Calculated properties

hexagonal GaN, Br substitutional on N, q = +2 by DFT-r2SCAN => Br–Ga interatomic distance (3 closest Ga neighbours) 2.42 Å, spring constant along the Br–Ga axis for each of the 3 nearest Ga atoms 5.1 eV/Å², distance between Br and its 4th closest Ga neighbour 2.48 Å, spring constant along the line from bromine to the 4th closest gallium atom 3.9 eV/Å²